Calculated properties

zinc-blende BN, C-on-N substitution paired with a missing B atom, charge 0, spin 1, about C3v symmetry, nucleus: B with 3 N at 1.55 to 1.59 Å and 1 C at 1.56 Å, 3.04 Å from the atom with the most spin, mean of 3 alike / r2SCAN on HSE06 geometries (remark: in a test radical the isotropic part was over 25% off the all-electron value) / isotropic ¹¹B hyperfine coupling a 2.00 MHz / axial ¹¹B hyperfine coupling b (A∥ = a + 2b) 0.55 MHz